Calculated properties

Crystal & Case & Method & Remark & Result \\
\hline
amorphous Ga-Zn-O with Ga:Zn = 1:1 & 36 Ga atoms, melt-quench model no. 5, without defects & LAK on r2SCAN geometries & such values missed their lab check; a learned potential made the glass & site-averaged absolute value of C_Q for ⁷¹Ga (all Ga sites) 16.0 MHz; mean absolute ⁷¹Ga quadrupolar coupling constant C_Q over the 32 sites coordinated by 4 O atoms 16.0 MHz; mean absolute ⁷¹Ga quadrupolar coupling constant C_Q over the 4 sites coordinated by 5 O atoms 15.5 MHz \\
amorphous InGaZnO_x (In/Ga/Zn molar ratio 2/1/2) & 14 Ga atoms, melt-quench model no. 7, without defects & LAK on r2SCAN geometries & such values missed their lab check; a learned potential made the glass & site-averaged absolute value of C_Q for ⁷¹Ga (all Ga sites) 16.3 MHz; mean absolute ⁷¹Ga quadrupolar coupling constant C_Q over the 7 sites coordinated by 4 O atoms 15.6 MHz; mean absolute ⁷¹Ga quadrupolar coupling constant C_Q over the 7 sites coordinated by 5 O atoms 16.9 MHz \\
amorphous In-Ga oxide (In:Ga = 1:5) & 60 Ga atoms, defect-free, quenched sample 3 & LAK on r2SCAN geometries & such values missed their lab check; a learned potential made the glass & site-averaged absolute value of C_Q for ⁷¹Ga (all Ga sites) 17.1 MHz; mean absolute ⁷¹Ga quadrupolar coupling constant C_Q over the 39 sites coordinated by 4 O atoms 17.0 MHz; mean absolute ⁷¹Ga quadrupolar coupling constant C_Q over the 20 sites coordinated by 5 O atoms 17.3 MHz \\
amorphous InGaZnO_x (In/Ga/Zn molar ratio 1/3/2) & 36 Ga atoms, melt-quench model no. 6, without defects & LAK on r2SCAN geometries & such values missed their lab check; a learned potential made the glass & site-averaged absolute value of C_Q for ⁷¹Ga (all Ga sites) 16.2 MHz; mean absolute ⁷¹Ga quadrupolar coupling constant C_Q over the 26 sites coordinated by 4 O atoms 16.7 MHz; mean absolute ⁷¹Ga quadrupolar coupling constant C_Q over the 10 sites coordinated by 5 O atoms 15.0 MHz \\